{"formula": "TiBr2", "sg": "C2/m, #12", "case": "two-dimensional (2D) nanosheet, layer count 3", "xc": "CHGNet 0.3.0+D3(BJ) (machine-learned potential)", "cleavage energy [J/m2]": 0.38}
{"formula": "CrSbSe3", "sg": "Pnma, #62", "case": "substitutional tin on the antimony site, 1 of 8 replaced", "xc": "rMS-RPBEl", "net spin moment of the cell [μB]": 23, "largest spin moment on one atom [μB]": 3.101}
{"formula": "SrGeV2O8", "sg": "C2/m, #12", "xc": "TPSS", "remark": "doubtful", "mean electron effective mass [m_e]": 3.09}
{"formula": "Rb2AgVSe4", "sg": "Fddd", "case": "(100) surface, 7.4 Å film", "xc": "HISS", "remark": "doubtful", "ionization energy [eV]": 4.94}
{"formula": "WCoNi2", "sg": "I4/mmm", "case": "(100) surface, 5.2 Å film", "xc": "r2SCAN", "remark": "doubtful: the cells may be in different spin or electronic states, so their differences needn't come from the stated change", "density of states within about 0.2 eV of the Fermi level [states/eV per atom]": 0.799}
{"formula": "15R-SiC", "sg": "R3m", "case": "V substituting for Si (site 5 of 5), 1 in 35", "xc": "r2SCAN", "net spin moment of the cell [μB]": 1}
{"formula": "GeSb2Te4", "sg": "R3m, #160", "case": "substitutional zinc on the germanium site, 1 of 4 replaced", "xc": "r²SCAN+rVV10", "calculated widest gap near the Fermi level [eV]": 0.510, "calculated gap between filled and empty levels [eV]": 0.510}
{"formula": "post-perovskite MgGeO3", "sg": "Cmcm", "case": "(110) surface, 8.1 Å film", "xc": "LDA", "electron affinity [eV]": 4.26}
{"formula": "Ni2Sn3 (0001)", "sg": "P6_3/mmc, #194", "case": "6.2 Å thick film", "xc": "PBEsol", "density of states within about 0.2 eV of the Fermi level [states/eV per atom]": 0.582}
{"formula": "IrNi4", "case": "(100)-oriented film, approx. thickness: 8 Å, orientation: {310} (parent cubic basis)", "xc": "vdW-DF-cx", "net magnetic moment [μB/atom]": 0.57}
{"formula": "D019 MoCo3", "case": "substitutional tantalum on the cobalt site, 1 of 18 replaced", "xc": "r2SCAN", "remark": "doubtful", "net spin moment of the cell [μB]": 11.7}
{"formula": "MgCu2 (10-10)", "sg": "P6_3/mmc, #194", "case": "8.5 Å thick film", "xc": "HISS", "work function [eV]": 3.64}